Within DFT-LDA, CGe₂Si₂ (100) (Imm2) (film 7.1 angstroms in thickness) (remark: doubtful: the cells may differ in a second way, such as a distortion that only some of them made, so their differences needn't come from the stated change) is found to have an E_vac − E_F of 4.63 eV.
The (110) surface of Rh4Co (I4/m) (8.3 Å film) was studied in HISS (remark: doubtful), where its E_vac − E_F equals 4.15 eV.
Within v2-sregTM, a film, in (110) orientation, of PtTi (thickness ≈ 8 Å, Au substituted for the outermost Pt) is found to have an E_vac − E_F of 4.32 eV.
Within DFT-LDA, the (010) surface of TaNiP (Pnma) (7.1 Å film) is found to have an E_vac − E_F of 4.76 eV.